1. CrS2 in P-3m1: r2SCAN meta-GGA density of states N(E) averaged over approximately E_F ± 0.4 eV 0.875 states/eV per atom
2. ZnMn2C in R3m, (11-20) slab, film thickness 5.6 Å: HSE06 hybrid DFT calculated VBM–CBM gap 0.00 eV
3. GeSbTe in Pnna, isolated sheet, N = 2 layers: TASK E_vac − E_CBM 3.44 eV
4. RhIr2Mg6, thin (0001)-oriented layer, ca. 8 Å thick, in the ordered crystal's own setting, outermost Mg sites occupied by In: BLYP workfunction 3.45 eV
5. Cu2CdGeSe2Te2 in C2, Fe substituting for Ge, 1 in 4: PBE0 calculated widest band gap in the vicinity of the Fermi level 0.725 eV, calculated highest occupied to lowest unoccupied eigenvalue gap 0.000 eV, net spin magnetization integrated over the cell 3.999 Bohr magnetons, maximum local spin moment 3.702 Bohr magnetons
6. AuCs5As2 in R-3m, (11-20) slab, film thickness 9.2 Å: HSE12 ionisation energy 2.16 eV
7. ordered In0.4Al0.6N in C2, (1 0 0) slab, film thickness 3.6 Å: HSE06 hybrid DFT E_vac − E_CBM 4.09 eV
8. SrI2 in Pbca, (0 1 0) slab, film thickness 22.7 Å: HSE06 hybrid DFT E_vac − E_CBM 2.56 eV
9. ordered In0.6Ga0.4N in Imm2, neutral vacancy on the nitrogen sublattice (V_N) (site 1 of 3), 30-atom supercell, elemental reference states: DFT (PBEsol) ΔE_f 2.07 eV
10. Ir2TaYSb2 in Pmn21: DFT-LDA average electron effective mass 0.71 m_0
11. Ba3CrN3 in P63/m, (0001) surface, 5.4 Å film: HSE06 hybrid DFT (remark: doubtful: this k-mesh is coarse for a metal) ionisation energy 1.96 eV
12. In2Ag7Au3 in P3m1, neutral vacancy on the indium sublattice (V_In) (next to 3 Ag, 3 Au and 6 In), 48-atom supercell, elemental reference states: SG4 (remark: doubtful: it includes the strain energy of another functional's geometry) ΔE_f 0.19 eV
13. AuLiH2 in R-3m: optB86b-vdW reciprocal of the direction-averaged inverse hole effective mass 0.122 m_0
14. BiTaO4 in P-1, Hf substituting for Ta (site 2 of 2), 1 in 4: r2SCAN meta-GGA net spin magnetization integrated over the cell 1 Bohr magnetons, maximum local spin moment 0.210 Bohr magnetons
15. barytocalcite CaBaC2O6, (0 1 0) slab, film thickness 10.4 Å: HSE06 hybrid DFT calculated E_g^dir 5.599 eV
16. Al16Rh7Ti6 in Fm-3m, neutral rhodium-on-titanium antisite defect (Rh_Ti), periodic cell with 29 atoms: rev-vdW-DF2 density of states N(E) averaged over approximately E_F ± 0.4 eV 0.508 states/eV per atom
17. ZrCs2Se3 in Cmcm, niobium dopant on a zirconium site (Nb_Zr), site fraction 1/4: TM net spin magnetization integrated over the cell 1 Bohr magnetons, maximum local spin moment 0.635 Bohr magnetons
18. BaCaZn2Sn2 in Cm: SevenNet-l3i5 (machine-learned potential) volume 28.2 Å³/atom
19. A15 IrV3 in Pm-3n, lead dopant on a vanadium site (Pb_V), site fraction 1/24: r2SCAN+SOC density of states N(E) averaged over approximately E_F ± 0.4 eV 0.736 states/eV per atom
20. RhAgF6 in R-3, Bi substituting for Ag, 1 in 4: DFT-LDA (remark: doubtful: it includes the strain energy of another functional's geometry) substitution energy -4.50 eV
21. RbNa2NiO2 in I4/mmm, (100) surface, 9.3 Å film: DFT (PBEsol) workfunction 2.09 eV
22. Bi2Sb2S3Se3 in Pmc21: SevenNet-0+D3(BJ) (machine-learned potential) K_0 32 GPa
23. HfMoGe in Pnma: HISS+SOC density of states N(E) averaged over approximately E_F ± 0.4 eV 0.285 states/eV per atom
24. AlMoW2 in P42/mmc, cadmium dopant on an aluminum site (Cd_Al), site fraction 1/8: DFT (PBEsol) substitution energy 2.23 eV
25. RuSc6Te2 in P-62m: DFT (PBEsol) density of states N(E) averaged over approximately E_F ± 0.4 eV 0.967 states/eV per atom
26. ScNi2 in Fd-3m: HSE03 density of states N(E) averaged over approximately E_F ± 0.4 eV 0.571 states/eV per atom
27. Co4Ca4SiGeN2 in C2/m: PBEsol+DMFT long-time d-shell moment in the paramagnet (maximum over sites) 0.228 Bohr magnetons, largest instantaneous d-electron local moment 1.420 Bohr magnetons, mass enhancement m*/m 1.428
28. ordered Mg0.5Zn0.5La in Fm-3m, neutral zinc-on-magnesium antisite defect (Zn_Mg), 32-atom supercell, elemental reference states: PET-OMat-S (machine-learned potential) ΔE_f -0.65 eV
29. TaLi7O6 in R3, platinum dopant on a lithium site (Pt_Li) (site 1 of 3), site fraction 1/28: DFT (PBEsol) calculated highest occupied to lowest unoccupied eigenvalue gap 0.688 eV
30. MgCaBa6 in I4/mmm, (1 0 0) slab, film thickness 9.5 Å: r2SCAN meta-GGA workfunction 2.37 eV
31. ordered Cd0.2Zn0.8S in Imm2, (0 1 0) slab, film thickness 9.6 Å: r2SCAN meta-GGA E_vac − E_CBM 3.62 eV
32. Mg2SiO4 in Cmc21, rhenium dopant on a magnesium site (Re_Mg) (4-fold site), site fraction 1/12: r2SCAN meta-GGA (remark: doubtful) substitution energy 8.64 eV